1. Al2Ga2NP3 (space group No. 160), (11-20) face, 9.2 Å film: PBEsol computed smallest valence-to-conduction band gap at the same k-point 1.282 eV
2. In2S4Te (space group No. 87), (100) face, 14.5 Å film: HISS+SOC computed smallest valence-to-conduction band gap at the same k-point 2.866 eV
3. AgBaNaSe4Sn (space group No. 82), (100) face, 11.1 Å film: N12-SX computed smallest valence-to-conduction band gap at the same k-point 2.296 eV
4. GaB3N3P (space group P3m1), (11-20) surface, 5.8 Å film: r2SCAN computed smallest valence-to-conduction band gap at the same k-point 1.241 eV